Simulation summary

Mg2Ga4SnGeN8 [Amm2] / TASK / onset of the high-absorption region (α ≥ 10/μm): 3.995 eV / optical reflectance for 589 nm light: 15.06 % / n(589 nm): 2.267 / extinction coefficient k at 589 nm: 0.057 / n(193 nm): 2.681 / extinction coefficient k at 193 nm: 0.681
BeHg2PbS4 [P-42m, #111] / PBEsol / onset of the high-absorption region (α ≥ 10/μm): 1.551 eV / optical reflectance for 589 nm light: 33.07 % / n(589 nm): 3.586 / extinction coefficient k at 589 nm: 0.633 / n(193 nm): 1.719 / extinction coefficient k at 193 nm: 1.709